{"formula": "Au1 Ba1 La1 Mg1 O6", "sg": "F-43m", "case": "element: Au", "xc": "a learned potential, harmonic, on a structure that the potential relaxed and DFT didn't", "frequency of the softest zone-centre optic mode with a machine-learning interatomic potential (negative when imaginary) [cm^-1]": -184, "highest zone-centre mode wavenumber from an ML force field neglecting LO/TO splitting [cm^-1]": 755, "lowest cell-doubling zone-boundary phonon frequency (MLIP, imaginary modes shown as negative) [cm^-1]": -138, "MLIP minimum phonon frequency ω_min (negative if imaginary, otherwise 0) [cm^-1]": -184, "phonon ω_max (MLIP) [cm^-1]": 784}
{"formula": "Al1 Ge8 Sb1", "sg": "R3m", "xc": "HSE06 hybrid DFT", "calculated energy band gap [eV]": 0.31}
{"formula": "Al2 Mn1 Ni1", "sg": "P4/mmm", "xc": "r2SCAN meta-GGA", "orientationally averaged coefficient of linear thermal expansion αL at 300 K from fully quasiharmonic r²SCAN calculations [ppm/°C]": 13.6, "proportion of the positive part of the thermal expansion coefficient α at 300 K cancelled by phonons with Grüneisen parameter γ < 0, from the r2SCAN functional [%]": 0.00}
{"formula": "ZnGa2SiN4", "sg": "Pmn21", "case": "temperature: 300", "xc": "Boltzmann equation in r2SCAN", "mean κ_lat at T = 300 K obtained by solving the phonon Boltzmann equation with r2SCAN force constants [W/m·K]": 71.15, "lowest directional κL at 300 K (r2SCAN) [W/m·K]": 67.0, "anisotropy factor κ_lat(max)/κ_lat(min) at T = 300 K from the BTE with the r2SCAN meta-GGA": 1.11, "average phonon broadening relative to mode frequency at 300 K from the BTE with the r2SCAN functional [%]": 0.52, "ratio of coherence conductivity κc to total lattice thermal conductivity κL at 300 K (BTE with the r2SCAN functional) [%]": 0.23}
{"formula": "N8 Sc1 Si2 Ti4", "sg": "R-3m", "xc": "r2SCAN meta-GGA", "density [g/cm³]": 4.43, "energy relative to the most stable decomposition products [meV atom⁻¹]": 62, "cohesion energy [eV/atom]": 6.37, "Fermi-level density of states [per eV per atom]": 0.21}
{"formula": "Al2 Bi1 La1 O6", "sg": "R3", "xc": "r2SCANh", "heat of formation [eV/atom]": -2.95}
{"formula": "Be1 Ir1", "sg": "Pm-3m", "xc": "r2SCAN meta-GGA", "rigidity modulus [GPa]": 143, "elastic modulus (E) [GPa]": 366}
{"formula": "Ru1 Ta2 W1 (331)", "sg": "Fm-3m", "xc": "r2SCAN meta-GGA", "specific surface energy [J/m²]": 3.35}